Calculated properties

fluorite-type ScH2 (Fm-3m) was studied in RPBE + Boltzmann transport with electron-phonon scattering (remark: the same calculation in r2SCAN missed its lab check on Hall coefficients for a constant mean free path), where its normal Hall coefficient at 295 K (low field, negative for n-type conduction) equals 0.128 ×10⁻¹⁰ m³/C and its phonon-limited μH(295 K) equals 0.95 cm2/V·s.
SiGe oxide etching by acid hydrolysis with H3O⁺(aq) (cluster SiF3-OGe(OH)3, Si-O bond broken) (3 extra explicit H2O, [etchant] = 1 M, associative pathway) was studied in r2SCAN-D4/SMD//B3LYP-D4 (remark: this method missed its lab check; the change with temperature is unreliable; probably too high, as the hydronium must stay beside the bond), where its lg(k/s⁻¹) per bond from Eyring theory at 80 °C and c(etchant) = 1 mol/L equals 2.9 and its lg(k/s⁻¹) per bond from Eyring theory at 160 °C and c(etchant) = 1 mol/L equals 2.6.
gaseous SiF(NMe2)2 (name: bis(dimethylamido)fluorosilicon) was studied in binary-encounter-Bethe (BEB) theory on Hartree-Fock orbitals with an ωB97M-V threshold (remark: not checked against measurements), where its maximum total ionisation cross section by electron impact equals 18.5 Å² and its electron energy at the peak of the ionisation cross section equals 80 eV.
Within optB88-vdW//rev-vdW-DF2, AlF-covered Ru(0001) (supercell area of 1.02 nm²) (remark: not checked against measurements; at best metastable in rev-vdW-DF2; lies above a mixture of thinner and denser layers in rev-vdW-DF2) is found to have an adsorption energy per adsorbate averaged over the adlayer, 12.8 per square nanometre, negative if bound of -2.96 eV.